Simulation summary

Compound; Symmetry; Case; Theory; Remark; Result
LiBaAs; P-6m2; -; GGA-PBEsol; -; formation energy -0.97 eV/atom
WAlS3O; P-1; -; GGA-PBEsol; -; volume 17.3 Å³/atom
BaPtPb₃; I4mm, #107; -; r2SCAN+SOC; doubtful; density of states within about 0.2 eV of the Fermi level 0.307 states/eV per atom
ordered FrRb₂I₂.₅Br₀.₅; C2/m, #12; -; r2SCAN+SOC; -; theoretical band gap 3.93 eV
Ru₂CoNi₂; C2/m, #12; -; rVV10; doubtful: it includes the strain energy of another functional's geometry; energy of mixing from Ru2Co3 and Ru2Ni3 in the R-3m structure 4.098 meV/atom
Pb₄SnS₄Se; R3̄m, #166; -; r²SCAN; doubtful; mean electron effective mass 0.15 m_e
ordered Sc₀.₅Al₀.₅N; R3m, #160; -; GGA-PBEsol; -; volume 12.3 Å³/atom
V₄Cr; I4/m, #87; -; r²SCAN; -; density of states within about 0.2 eV of the Fermi level 1.346 states/eV per atom
ScPt2Ga; I-4m2; -; AM05; -; volume 15.6 Å³/atom
Pb₄CGe₃; P4̄m2, #115; +3% biaxial strain in the (001) plane; DFT-LDA; -; density of states within about 0.2 eV of the Fermi level 0.269 states/eV per atom
VAuGa₂; P4/mmm, #123; -; r²SCAN; -; "resistivity times mean free path, ρλ (in the basal plane) 15.32 10⁻¹⁶ Ω m²; resistivity times mean free path, ρλ (along c) 23.07 10⁻¹⁶ Ω m²"
ordered SrS₀.₅Se₀.₅; P4/mmm, #123; -; rSCAN; doubtful: it includes the strain energy of another functional's geometry; formation energy -2.40 eV/atom